{"formula": "GaGe8As", "sg": "Imm2", "case": "(010) slab", "xc": "r²SCAN", "work function φ [eV]": 4.8}